Simulation summary

Crystal & Symmetry & Method & Result & measured \\
\hline
defect chalcopyrite HgGa2S4 & I-4 & r2SCAN+rVV10 & theoretical density 4.96 g/cc; formation energy ΔE$_{cp}$ relative to the most competing phases -26 meV/atom; atomization energy per atom 3.41 eV atom⁻¹ & density = 5 g/cm³ (defect chalcopyrite) \\
rhombohedral SiAsH & R3m, no. 160 & HSE06+D3 & volume per atom 17.9 Å3/atom & - \\